Formula & Symmetry & Case & Method & Remark & ΔE_rxn per atom removed (overall reaction) [eV] \\
\hline
solid FeF3 & R-3c & etch reaction FeF3(s) + Hacac(g) → FeF2(acac)(g) + HF(g) & HSE06-D3(BJ)//r2SCAN+rVV10 & only r2SCAN+rVV10 has a lab check's verdict & 1.58 \\
amorphous HfOF2 & - & reaction Hf* + 4 F* + 3 Ga(NMe2)3(g) → Hf vacancy + HfF(NMe2)3(g) + 3 GaF(NMe2)2(g) at a top Hf atom (originally bonded to 6 F), 1.39 nm² cell & HSE06-D3(BJ)//r2SCAN+rVV10 & r2SCAN+rVV10 missed its lab check on which materials etch; one site of one small amorphous model & 3.77 \\
fluorinated monoclinic HfO2(-111), with 18.3 F per nm² & - & reaction Hf* + 4 F* + 3 SiCl4(g) → Hf vacancy + HfFCl3(g) + 3 SiFCl3(g) at a top Hf atom (originally bonded to 6 F; already out on the surface, 6.3 Å from its lattice site), in a rebuilt form of the surface, 1.31 nm² cell & rev-vdW-DF2//r2SCAN+rVV10 & r2SCAN+rVV10 missed its lab check on which materials etch; the surface has many rebuilt forms, and lower ones may exist; the surface is metastable, as it has a lower form & 1.21 \\
fluorinated α-Al2O3(0001) with 10.2 F/nm² & - & reaction Al* + 3 F* + 2 Hdmae(g) → Al vacancy + AlF(dmae)2(g) + 2 HF(g) (dmae = 2-dimethylaminoethoxide) at a top Al atom (originally bonded to 3 F and 3 O), in a rebuilt form of the surface, 1.37 nm² cell & RPBE//r2SCAN+rVV10 & r2SCAN+rVV10 missed its lab check on which materials etch; the surface has many rebuilt forms, and lower ones may exist & 2.62 \\
bulk TiO2 & I41/amd & etch reaction TiO2(s) + 4 Htfac(g) → Ti(tfac)4(g) + 2 H2O(g) (tfac = trifluoroacetylacetonate) & rev-vdW-DF2//r2SCAN+rVV10 & only r2SCAN+rVV10 has a lab check's verdict & 0.48 \\
HfF4(100) with a single extra HfF4 formula unit & - & reaction Hf* + 4 F* + 3 H2(g) → HfH3F(g) + 3 HF(g) at the added Hf atom (originally bonded to 6 F), 1.52 nm² cell & ωB97M-V//r2SCAN+rVV10 & r2SCAN+rVV10 missed its lab check on which materials etch & 8.70 \\
ScF3(100) surface at a six-coordinate site & - & reaction Sc* + 3 F* + NH3(g) → Sc vacancy + ScF3(NH3)(g) at a top Sc atom (originally bonded to 6 F), 1.62 nm² cell & HSE06-D3(BJ)//r2SCAN+rVV10 & not checked against measurements; includes a rearrangement of the surface; the vacancy's form may be peculiar to r2SCAN+rVV10 & 3.60 \\
β-ZrF4 (100) surface & - & reaction Zr* + 4 F* + iPrOH(g) → Zr vacancy + ZrF3(OiPr)(g) + HF(g) at a top Zr atom (originally bonded to 6 F), 1.54 nm² cell & RPBE//r2SCAN+rVV10 & r2SCAN+rVV10 missed its lab check on which materials etch & 1.06 \\
solid SnF4 & I4/mmm & etch reaction SnF4(s) + 4 HBr(g) → SnBr4(g) + 4 HF(g) & ωB97M-V//r2SCAN+rVV10 & only r2SCAN+rVV10 has a lab check's verdict & -0.29 \\
LaF3(0001) & - & reaction La* + 3 F* + 2 CH3CN(g) → La vacancy + LaF3(CH3CN)2(g) at a top La atom (originally bonded to 9 F), 1.33 nm² cell & rev-vdW-DF2//r2SCAN+rVV10 & not checked against measurements & 3.87 \\
AgCl(100) & - & reaction Ag* + Cl* + TMEDA(g) → Ag vacancy + AgCl(TMEDA)(g) (TMEDA = tetramethylethylenediamine) at a top Ag atom (originally bonded to 4 Cl), 1.81 nm² cell & HSE06-D3(BJ)//r2SCAN+rVV10 & not checked against measurements; the whole slab distorted, so it may not be the real surface & 1.34 \\
solid MgO & Fm-3m & etch reaction MgO(s) + 2 HCl(g) + NMe3(g) → MgCl2(NMe3)(g) + H2O(g) & r2SCAN+rVV10 & - & 0.10 \\
NiCl2(10-14) with a single extra NiCl2 formula unit & - & reaction Ni* + 2 Cl* + THF(g) → NiCl2(THF)(g) at the added Ni atom (originally bonded to 4 Cl), 1.44 nm² cell & RPBE//r2SCAN+rVV10 & not checked against measurements; its electronic state is in doubt & -0.17 \\
hexagonal La2O3(0001) with no adsorbed species & - & reaction La* + 3 HCl(g) + 2 pyridine(g) → La vacancy holding 3 H + LaCl3(py)2(g) (py = pyridine) at a top La atom (originally bonded to 6 O), 1.20 nm² cell & r2SCAN+rVV10 & not checked against measurements & -3.47 \\
bare α-Fe2O3(01-12) & - & reaction Fe* + 3 HCOOH(g) → Fe vacancy holding 3 H + Fe(HCOO)3(g) at a top Fe atom (originally bonded to 5 O), 1.35 nm² cell & rev-vdW-DF2//r2SCAN+rVV10 & r2SCAN+rVV10 missed its lab check on which materials etch; the last uptake includes an O atom's return to its site & -0.12 \\
β-PbF2(111) & - & reaction Pb* + 2 F* + HBr(g) → Pb vacancy + PbFBr(g) + HF(g) at a top Pb atom (originally bonded to 7 F), 1.35 nm² cell & HSE06-D3(BJ)//r2SCAN+rVV10 & r2SCAN+rVV10 missed its lab check on which materials etch; may include a rearrangement of the surface; the vacancy's form may be peculiar to r2SCAN+rVV10 & 2.52 \\
YF3(010) & - & reaction Y* + 3 F* + SiBr4(g) → Y vacancy + YF2Br(g) + SiFBr3(g) at a top Y atom (originally bonded to 8 F), 1.66 nm² cell & HSE06-D3(BJ)//r2SCAN+rVV10 & r2SCAN+rVV10 missed its lab check on which materials etch & 5.44 \\
solid CuCl & F-43m & etch reaction CuCl(s) + H2O(g) → Cu(OH)(g) + HCl(g) & r2SCAN+rVV10 & - & 3.92 \\
bulk SrF2 & Fm-3m & etch reaction SrF2(s) + 2 PMe3(g) → SrF2(PMe3)2(g) & RPBE//r2SCAN+rVV10 & only r2SCAN+rVV10 has a lab check's verdict & 2.32 \\
MnCl2(10-14) & - & reaction Mn* + 2 Cl* + 2 CH3SH(g) → Mn vacancy + Mn(SCH3)2(g) + 2 HCl(g) at a top Mn atom (originally bonded to 5 Cl), 1.58 nm² cell & r2SCAN+rVV10 & this method missed its lab check on which materials etch & 4.29 \\
solid PdCl2 & Pnnm & etch reaction PdCl2(s) + 2 HNMe2(g) → Pd(NMe2)2(g) + 2 HCl(g) & r2SCAN+rVV10 & - & 3.67 \\
fivefold-coordinated site on GaF3(01-12) & - & reaction Ga* + 3 F* + 3 SiH4(g) → Ga vacancy + GaH3(g) + 3 SiH3F(g) at a top Ga atom (originally bonded to 5 F), 2.01 nm² cell & rev-vdW-DF2//r2SCAN+rVV10 & r2SCAN+rVV10 missed its lab check on which materials etch & 2.28 \\
(01-12) surface of α-AlF3 at its hexacoordinate site & - & reaction Al* + 3 F* + CH3CN(g) → Al vacancy + AlF3(CH3CN)(g) at a top Al atom (originally bonded to 6 F), 1.92 nm² cell & ωB97M-V//r2SCAN+rVV10 & not checked against measurements & 4.12 \\
solid InF3 & R-3c & etch reaction InF3(s) + 2 H2O(g) → InF(OH)2(g) + 2 HF(g) & r2SCAN+rVV10 & - & 4.18 \\